Calculated properties

| Crystal | Space group | Case | Functional | Remark | Result |
|---|---|---|---|---|---|
| YScSe2 | P4/mmm | - | SOGGA | - | density of states within about 0.4 eV of the Fermi energy 0.573 states/eV per atom |
| hexagonal lanthanum trichloride | - | - | PBEsol | - | Voigt–Reuss–Hill shear modulus 18.99 GPa; Young's modulus E in the Hill approximation 48.52 GPa; C11 50.52 GPa; C12 20.32 GPa; C13 30.90 GPa; C33 73.92 GPa |
| Cd2AlGaBi2Te2 | No. 6 | - | HSE06 | - | calculated bandgap energy 0.00 eV |
| monoclinic strontium metavanadate (SrV<sub>2</sub>O<sub>6</sub>) | C2/m | (010) slab, 5.4 Å slab | PBEsol | - | electron affinity χ 4.34 eV |
| CrTe<sub>4</sub>Ti<sub>2</sub> | - | thin film exposing the (110) face, thickness: approx. 7 Å, indexing: ordered cell, substitution: S for outermost Te | HSE06 | doubtful | maximum local spin moment 3.700 μB |
| rhombohedral C<sub>5</sub>HfWZr<sub>3</sub> | R3m | - | HSE06 | doubtful: the cells may differ in a second way, such as a distortion that only some of them made, so their differences needn't come from the stated change | density of states within about 0.4 eV of the Fermi energy 0.166 states/eV per atom |
| trigonal Ga<sub>2</sub>HfN<sub>2</sub>V<sub>3</sub> | P3m1 | neutral gallium vacancy (next to 6 Ga, 3 Hf and 3 V), cell size N<sub>atoms</sub> = 32 | r2SCAN-L | - | density of states within about 0.4 eV of the Fermi energy 0.748 states/eV per atom |
| rhombohedral F<sub>6</sub>MgPd (10-10) | R-3 | 7.2 Å slab | r2SCAN | - | mean distance to the closest neighbouring atom 1.885 Å; z<sub>max</sub> − z<sub>min</sub> of the slab's atomic positions 7.396 Å; minimum atomic pair distance r<sub>min</sub> 1.830 Å |